Calculated properties

gas-phase ligand exchange between Zr(CH$_3$)$_3$Cl and Al(CH$_3$)$_3$ to form Zr(CH$_3$)$_4$ and Al(CH$_3$)$_2$Cl; ωB97X-D3(BJ); Zr-C distance (new bond in the first product) 2.22 Å; Zr-C Mayer bond order (new bond in the first product) 1.00; Hirshfeld charge on the Zr in the first product 0.77 e; Al-Cl distance (new bond in the second product) 2.11 Å; Al-Cl Mayer bond order (new bond in the second product) 1.14; Hirshfeld charge on the Al in the second product 0.58 e